DFT results

With LAK on r²SCAN geometries, we obtain for an O atom (bonded to 1 In and 2 Ga; 3.24 Å from the defect) at an O vacancy (charge +2; the missing O was bonded to 2 Ga and 1 Zn; nearest metals Zn at 1.9 Å, Ga at 2.1 Å, Ga at 2.7 Å, In at 3.6 Å and Ga at 3.8 Å) in a-InGaZnO4 (remark: such values missed their lab check; a learned potential made the glass; includes a lasting rearrangement of the glass) a quadrupole coupling C_Q of ¹⁷O of 5.90 MHz.
With RPBE//r²SCAN+rVV10, we obtain for the reaction O-HfCl3* + H2O2 → O-HfCl2(OOH)* + HCl (co-reactant's ligand exchange; following O-H* + HfCl4 → O-HfCl3* + HCl; the grafted Hf is bonded to one O and one OH of the surface) on hydroxylated (101) surface of α-cristobalite SiO2, 4.9 OH nm⁻², all single silanols (surface supercell of 1.63 nm²) (remark: r2SCAN+rVV10 missed its lab check on barriers) an activation barrier (from the adsorbed state) of 0.66 eV, a transition-state energy (relative to the separated reactants) of 0.42 eV, a reverse barrier (from the adsorbed products) of 0.09 eV and an overall barrier (largest rise from any state to a later one, desorption included) of 0.66 eV.